Simulation summary

[DFT (PBEsol)] Ti₃Zn₂Ga (Cmmm): ρ = 6.39 g cm⁻³, decomposition energy ΔEd (compound minus competing phases) = -1 meV/atom, total density of states (TDOS) at EF = 0.97 per eV per atom
[HSE06 with spin-orbit coupling] Sc₂CI₂ (R3̄m): energy gap Eg from HSE06 with spin-orbit interaction = 0.41 eV, signed inversion gap at the HSE06 level (positive if normal, negative if inverted) = 1.91 eV
[Boltzmann equation in the hybrid HSE06] samarium(III) arsenate (SmAsO₄) (I4₁/a), temperature: 300: orientationally averaged κph at T = 300 K from the BTE with HSE06 force constants = 7.89 W m-1 K-1, κL along the lowest-κ direction at 300 K (HSE06, BTE) = 6.05 W m-1 K-1, ratio of κL along the most conductive direction to that along the least conductive at 300 K (Boltzmann transport, HSE06) = 1.45, avg. phonon linewidth/frequency (300 K, BTE, HSE06) = 1.16 %, coherence fraction κC/κL at 300 K (HSE06, BTE) = 2.81 %
[DFT (PBEsol)] CsCu₄Se₃ (P4/mmm): shear modulus = 17 GPa, Young's modulus = 46 GPa
[vdW-DF-cx] InSiSe₃ (R3̄): mean atomic volume = 24.6 Å³/atom
[r2SCAN meta-GGA] MgCdSi2As4 (I-4): heat of formation = -0.32 eV/atom
[r2SCAN with the coupling to phonons] Sc₄TiN₅ (I4/m): γ (r2SCAN, with SOC correction if any) = 5.35 mJ/(mol K²)
[r2SCAN meta-GGA] NaScSnO4 (Pmc21): highest principal lattice thermal conductivity (LTC) at 300 K from an r2SCAN phonon BTE calculation = 12.20 W m-1 K-1
[r2SCAN meta-GGA] La4Ti5Si4O22 (C2/m), (001) surface: surface energy per unit area = 1.43 J m-2
[r2SCAN+U] MgMn₅O₈ (I4̄m2): ρ = 4.55 g cm⁻³, decomposition energy ΔEd (compound minus competing phases) = 2 meV/atom
[r2SCAN meta-GGA] Rb2AgScBr6 (Fm-3m): ρ = 4.09 g cm⁻³, decomposition energy ΔEd (compound minus competing phases) = 11 meV/atom, cohesive energy = 3.33 eV/atom
[r2SCAN meta-GGA] BeAl2SiN4 (Pmn21), temperature: 300: highest principal lattice thermal conductivity (LTC) at 300 K from an r2SCAN phonon BTE calculation = 97.30 W m-1 K-1, κL (avg., isotopically pure, 300 K, r2SCAN-BTE) = 92.01 W m-1 K-1, four-phonon scattering fraction for heat-carrying modes at 300 K from the Boltzmann transport equation with r2SCAN = 2.0 %, thermal-conductivity-weighted median phonon mean free path at 300 K from r2SCAN BTE calculations = 171.3 nm, BTE-calculated LTC along the a axis at 300 K using r2SCAN = 79.72 W m-1 K-1, lattice thermal cond. κ_latt ∥ b (T = 300 K, r2SCAN, Boltzmann eq.) = 96.59 W m-1 K-1
[r2SCAN meta-GGA] α-trizinc divanadate: magnetic moment per atom = 0.00 Bohr magnetons per atom
[r2SCAN meta-GGA] dimagnesium titanate (Mg₂TiO₄) (C2/m): mean atomic volume = 11.6 Å³/atom
[optB86b-vdW] La₅Se₇ (C2/m): ρ = 5.80 g cm⁻³, decomposition energy ΔEd (compound minus competing phases) = 51 meV/atom, total density of states (TDOS) at EF = 0.17 per eV per atom
[HSE06 hybrid DFT] K₂SiP₂ (Ibam): calculated VBM–CBM gap = 1.97 eV